## BaTiP2S8 (space group P-3)
r2SCAN meta-GGA results
average Bader volume per Ba atom: 27.0 Å3
average Bader volume per Ti atom: 9.1 Å3
average Bader volume per P atom: 10.5 Å3
average Bader volume per S atom: 26.2 Å3

## ZrMn3Pt12 (space group P4/mmm)
r2SCAN meta-GGA results
average Bader volume per Zr atom: 11.2 Å3
average Bader volume per Mn atom: 9.7 Å3
average Bader volume per Pt atom: 17.0 Å3

## ScMgRh4In2 (space group P4/mmm)
r2SCAN meta-GGA results
average Bader volume per Sc atom: 9.7 Å3
average Bader volume per Mg atom: 5.3 Å3
average Bader volume per Rh atom: 20.3 Å3
average Bader volume per In atom: 15.7 Å3

## schafarzikite-type ZnSb2O4
r2SCAN meta-GGA results
average Bader volume per Zn atom: 8.7 Å3
average Bader volume per Sb atom: 22.6 Å3
average Bader volume per O atom: 13.8 Å3